First-principles data

With PET-OMat-S (machine-learned potential), we obtain for ordered Ge$_{0.5}$Sn$_{0.5}$S (C2/m, No. 12) a G$_{Hill}$ of 28.77 GPa, a Young's modulus (Voigt–Reuss–Hill average) of 72.08 GPa, a Poisson's ratio (Voigt–Reuss–Hill average) of 0.253, a v$_{L}$ (polycrystal) of 4.321 km s⁻¹, a v$_{t}$ (polycrystal) of 2.486 km s⁻¹ and a Debye temperature derived from elastic moduli of 290.0 K.

With PET-OMat-S (machine-learned potential), we obtain for the Zr-W-Fe compound ZrWFe$_{2}$ (P4/mmm, No. 123) a G$_{Hill}$ of 47.52 GPa, a Young's modulus (Voigt–Reuss–Hill average) of 131.7 GPa, a stiffness matrix element C11 of 258.9 GPa, a stiffness matrix element C12 of 147.5 GPa, a stiffness matrix element C13 of 168.5 GPa and a stiffness matrix element C33 of 231.5 GPa.